HSE06 (VASP) predicts that O on Cu(111) under +7.5% strain has an O adatom adsorption energy (1/4 ML) of -1.27 eV, a differential O adsorption energy from 1/4 to 1/2 ML of -0.38 eV and a ΔWF at 1/4 ML coverage of 0.78 eV.
a tunnelling model on r2SCAN (VASP, relaxed) predicts that phosphorus in place of germanium at site 5, coordinated to 3 Ti and 2 Si, inside the amorphous Ti<sub>0.33</sub>(Si,Ge)0.67 layer contacting the Si<sub>0.5</sub>Ge<sub>0.5</sub> substrate (sample 3) has a base-10 logarithm of the contact resistivity in Ω·cm² of -9.13.